Calculated properties

When BiRhF6 (space group R-3, rhombohedral) is calculated with r²SCAN, the conduction-band density-of-states effective mass is 2.9 m₀, the effective density of states in the conduction band at room temperature is 1.3e+20 cm^-3, the gap to the next-higher conduction band is 0.30 eV, the effective mass of a hole (m*h) is 3.6 m₀, the valence band DOS mass is 7.2 m₀ and the effective density of states in the valence band at room temperature is 4.9e+20 cm^-3.